{"compound": "BiO6SbTi", "space_group": "P312", "method": "DFT (r2SCAN)", "mean Bader charge on bismuth atoms [e]": 2.12, "mean Bader charge on titanium atoms [e]": 2.35, "mean Bader charge on antimony atoms [e]": 3.07, "mean Bader charge on oxygen atoms [e]": -1.26}
{"compound": "AuGe2Pd", "space_group": "P21/m", "method": "DFT (r2SCAN)", "mean Bader charge on palladium atoms [e]": -0.32, "mean Bader charge on gold atoms [e]": -0.43, "mean Bader charge on germanium atoms [e]": 0.37}
{"compound": "AuHfInPd", "space_group": "F-43m", "method": "DFT (r2SCAN)", "mean Bader charge on hafnium atoms [e]": 1.77, "mean Bader charge on palladium atoms [e]": -0.98, "mean Bader charge on gold atoms [e]": -1.24, "mean Bader charge on indium atoms [e]": 0.44}
{"compound": "TaCoAu", "space_group": "Cmcm", "method": "DFT (r2SCAN)", "mean Bader charge on tantalum atoms [e]": 1.31, "mean Bader charge on cobalt atoms [e]": -0.66, "mean Bader charge on gold atoms [e]": -0.65}
{"compound": "Ga3Mg3Pt", "space_group": "C2/m", "method": "DFT (r2SCAN)", "mean Bader charge on magnesium atoms [e]": 1.56, "mean Bader charge on platinum atoms [e]": -2.12, "mean Bader charge on gallium atoms [e]": -0.85}
{"compound": "CsRb5O2", "space_group": "Amm2", "method": "r2SCAN+rVV10", "mean Bader charge on cesium atoms [e]": 0.54, "mean Bader charge on rubidium atoms [e]": 0.48, "mean Bader charge on oxygen atoms [e]": -1.47}
{"compound": "CoGePt6", "space_group": "Fmmm", "method": "DFT (r2SCAN)", "mean Bader charge on cobalt atoms [e]": 0.67, "mean Bader charge on platinum atoms [e]": -0.24, "mean Bader charge on germanium atoms [e]": 0.77}
{"compound": "Ag2Pd3Se6", "space_group": "C2/m", "method": "DFT (r2SCAN)", "mean Bader charge on silver atoms [e]": 0.39, "mean Bader charge on palladium atoms [e]": 0.32, "mean Bader charge on selenium atoms [e]": -0.29}